Computed values

| formula | space group | system | theory | room-temperature resistivity [μΩ-cm] | lab value |
|---|---|---|---|---|---|
| tetragonal MgY2Ag | No. 99 | - | PBEsol | 83.1 | - |
| WN | Pm-3m | -1% biaxial strain in the (001) plane | PBEsol | 15.1 | - |
| tetragonal TiGeAs | No. 129 | - | r2SCAN | 23.6 | - |
| NbRu4Zn2Ge | P4/mmm | - | PBEsol | 18.8 | - |
| tetragonal Sc2TiNbGe2 | No. 115 | - | PBEsol | 53.1 | - |
| rhombohedral BaIrZnIn | No. 160 | - | PBEsol | 48.4 | - |
| rhombohedral LaScSbTe | No. 160 | on the lattice of LaYSbTe | PBEsol | 28.0 | - |
| tetragonal Pt2AuCu | No. 123 | - | r2SCAN | 5.6 | - |
| orthorhombic ScTaB2 | No. 38 | - | r2SCAN | 23.3 | - |
| tetragonal Sc4SbS4 | No. 87 | on the lattice of Sc4AsS4 | PBEsol | 31.7 | - |
| tetragonal SrPt2GaAl | No. 119 | - | r2SCAN | 12.7 | - |
| tetragonal SrCdSi | No. 119 | on the lattice of SrAgSi | r2SCAN | 59.8 | - |
| cubic Ti2Ru6B | No. 225 | - | PBEsol | 57.0 | - |
| trigonal SrLaPt2Ga2 | No. 164 | - | r2SCAN | 29.5 | - |
| body-centered cubic Mo | - | - | PBEsol | 5.3 | resistivity 5.17 μΩ cm (273 K) |
| tetragonal CuNi2AuN | No. 123 | - | r2SCAN | 34.5 | - |